Simulation summary

Q: What does r²SCAN+rVV10 give for NpAuSrTe3 (space group Cmcm, No. 63)?
A: The absolute value of the nuclear quadrupole coupling constant of gold is 90.8 MHz and the highest ν_NQR(Au) is 51.6 MHz.

Q: What does r2SCAN give for LaAuGa (space group C2/m)?
A: The absolute value of the nuclear quadrupole coupling constant of gold is 416 MHz and the highest ν_NQR(Au) is 215 MHz.

Q: What does r2SCAN give for InSr2Ba (space group P4mm, No. 99)?
A: The absolute value of the nuclear quadrupole coupling constant of indium is 137 MHz and the highest ν_NQR(In) is 22.8 MHz.

Task: estimate the r2SCAN result for RuIrCu (space group P4/nmm).
Answer: absolute value of the nuclear quadrupole coupling constant of iridium 139 MHz and highest ν_NQR(Ir) 69.6 MHz

Q: What does r2SCAN give for Hg3Au2Ca2 (space group Cmmm, No. 65)?
A: The absolute value of the nuclear quadrupole coupling constant of gold is 350 MHz and the highest ν_NQR(Au) is 179 MHz.

Q: What does r2SCAN give for IrRuBaSi2 (space group I-4m2, No. 119)?
A: The absolute value of the nuclear quadrupole coupling constant of ruthenium is 52.8 MHz, the highest ν_NQR(Ru) is 15.8 MHz, the Ir-site V_zz is 21.8 ×10²¹ V/m², the electric field gradient asymmetry η at the iridium nucleus is 0.00, the absolute value of the nuclear quadrupole coupling constant of iridium is 431 MHz and the highest ν_NQR(Ir) is 215 MHz.

Q: What does r2SCAN give for CuAuAl (space group C2/m)?
A: The absolute value of the nuclear quadrupole coupling constant of gold is 180 MHz and the highest ν_NQR(Au) is 95.7 MHz.

Task: estimate the r²SCAN+rVV10 result for C10H9AuBrNS (space group P-1, No. 2).
Answer: absolute value of the nuclear quadrupole coupling constant of gold 832 MHz and highest ν_NQR(Au) 416 MHz